DFT results

pristine Mo(110) after an uptake of 1.2 F atoms nm⁻², recoil ejection of Mo from the surface, kick along the outward normal to the Mo atom, which has 10 Mo-Mo and 1 Mo-F bonds to the surface and lies 1.48 Å below the highest atom, 0.84 nm² cell at 0 K by r2SCAN molecular dynamics (remark: not checked against measurements) -> estimated asymptotic outward kinetic energy of Mo for an initial recoil energy of 8.21 eV 0.21 eV, estimated asymptotic outward kinetic energy of Mo for an initial recoil energy of 8.669 eV 0.64 eV, estimated asymptotic outward kinetic energy of Mo for an initial recoil energy of 10.1 eV 2.03 eV